First-principles data

GGA-PBEsol predicts that RuSb4 in C2221 has a shear modulus (Hill average) of 49.84 GPa, a Young's modulus (Hill average) of 126.4 GPa, a Poisson's ratio (Hill average) of 0.268, a longitudinal speed of sound in a polycrystal of 4.484 km/s and a transverse speed of sound in a polycrystal of 2.524 km/s.
HSE gives ordered Cs$_{1.5}$Rb$_{0.5}$IrClBr$_5$ in #25 (external pressure of 4 GPa) (remark: doubtful: the run may have ended in a false, metastable or unconverged electronic or spin state) a calculated band gap of 0.00 eV.